1. Mg4Pt3 [R-3m], (0001) surface, 21.2 Å film: GAM work function φ 3.31 eV
2. Pd8Zn2P [P4/mmm, No. 123], Hg_Zn defect, 1 in 8: HSEsol N(E) within ~0.4 eV of EF 0.393 states/eV per atom
3. Cu2Si [P-62m, No. 189], (10-10) surface, 21.9 Å film: HISS work function φ 4.76 eV
4. β-AgI: GGA-PBEsol (remark: doubtful) total (electronic + ionic) dielectric constant 7.0 [measured: static permittivity 7 (β, wurtzite)]
5. Cu3BiSe4 [Pmn2_1, No. 31], (1 1 0) surface, 10.4 Å film: GGA-PBEsol N(E) within ~0.2 eV of EF 0.666 states/eV per atom
6. ordered Rb2S0.5Se0.5 [R-3m, No. 166], (11-20) surface, 5.5 Å film: HSE theoretical band gap 2.29 eV
7. Heusler ScCu2Ga [Fm-3m, No. 225], Hf_Sc defect, 1 in 8: BLYP (remark: doubtful: it includes the strain energy of another functional's geometry) substitutional energy 0.47 eV
8. Mg6SSe5 [C2/m, No. 12]: HSE GH 47.32 GPa, VRH-averaged elastic modulus E 115.5 GPa, Poisson's ratio (Hill) 0.221, aggregate compressional wave velocity VP 5.746 km/s, vt (polycrystal) 3.439 km/s, elastic Debye temperature θD 418.7 K
9. orthorhombic BaTiO3, Ru_Ti defect, 1 in 6: GGA-PBEsol unit cell dimension a 3.965 Å, b-axis length 5.616 Å, unit-cell parameter c 5.618 Å, ⟨d⟩ from the doped site to its 6 NNs 1.992 Å, volume change per atom -1.409 %
10. In3PAs2 [I-4m2, No. 119], (1 0 0) surface, 6.4 Å film: GGA-PBEsol ionization energy 4.98 eV
11. La2Rh2Pd [P4/mbm, No. 127], (1 0 0) surface, 11.0 Å film: HSE work function φ 2.87 eV
12. ScAuSn [P6_3mc, No. 186], (10-10) surface, 7.8 Å film: r²SCAN N(E) within ~0.2 eV of EF 0.536 states/eV per atom
13. K7TaAs4 [Pmn21], neutral K vacancy (9-fold site), 24-atom cell, from the pure elements: PET-OMat-S (machine-learned potential) formation energy 0.73 eV
14. Cu5Si2S7 [C2, No. 5], N_i⁰ defect, 28-atom cell: HSE N(E) within ~0.4 eV of EF 0.237 states/eV per atom
15. Y2InSn2 [P4/mbm, No. 127], (1 0 0) surface, 11.6 Å film: PET-OMat-S (machine-learned potential) surface energy γ 0.70 J/m^2
16. Sc5Ir6Sn [C2/m, No. 12], Nb_Sc defect (site 2 of 3), 1 in 10: HSE substitutional energy 1.50 eV
17. RuRhAl2 [P4/mmm, No. 123]: PET-OMat-S (machine-learned potential) bulk modulus B0 192 GPa
18. Y6MoO12 [R-3, No. 148], La_Y defect, 8.33% La: DD-r²SCANH theoretical width of the largest electronic gap close to EF 4.509 eV, theoretical HOMO-LUMO energy gap ΔEHL 4.509 eV
19. Mg2CuAs2O8 [P-1, No. 2]: r²SCAN (remark: doubtful) hole eff. mass (directional harmonic avg.) 3.348 m_0
20. Ba2MnO4 [I4/mmm, No. 139]: r²SCAN (remark: not the ground state) unit cell dimension a 3.934 Å, unit-cell parameter c 13.23 Å, mass per unit volume 6.384 g/cm³, average distance from each atom to its closest neighbor 2.163 Å, minimum nearest-neighbour distance 1.912 Å
21. Yb2SnGe2 [P4/mbm, No. 127]: HISS N(E) within ~0.4 eV of EF 0.314 states/eV per atom
22. PuOBr [P4/nmm, No. 129]: GGA-PBEsol (remark: doubtful) N(E) within ~0.2 eV of EF 2.022 states/eV per atom, degree of spin polarisation around EF 100 %
23. LaPt3PdB [P-31m, No. 162], Pt_B⁰ defect, 36-atom cell, from the pure elements: GGA-PBEsol formation energy 3.33 eV
24. InSeS [Cm, No. 8]: HSE06+D3(BJ) theoretical band gap 1.21 eV
25. SrGaN [P4/nmm, No. 129], (1 0 0) surface, 5.7 Å film: r²SCAN surface energy γ 1.06 J/m^2
26. La2PdCuGe2 [P-6m2, No. 187], Si_Ge defect (next to 3 Pd), 25% Si: HSE N(E) within ~0.4 eV of EF 0.410 states/eV per atom
27. Ga2Al3Sb5 [I-4m2], neutral Sb interstitial, 30-atom cell: r²SCAN theoretical HOMO-LUMO energy gap ΔEHL 0.000 eV
28. MoMn2Al [P4/mmm, No. 123], (1 1 0) surface, 6.2 Å film: vdW-DF-C09 (remark: doubtful: it includes the strain energy of another functional's geometry) surface energy γ 2.86 J/m^2
29. Mo2SeTe3 [P2/m], sheet, 2 layers: r²SCAN+rVV10 conduction-band effective mass 0.67 m_0
30. Pb4SnS5 [C2/m, No. 12], (1 1 0) surface, 7.8 Å film: PET-OMAD-S (machine-learned potential) surface energy γ 0.44 J/m^2
31. Ru3Ir2 [P-6m2, No. 187]: rev-vdW-DF2 N(E) within ~0.4 eV of EF 0.890 states/eV per atom
32. HoRh2B2C [I4/mmm, No. 139]: HSE (remark: not the ground state) net spin moment 0.67 μ_B/atom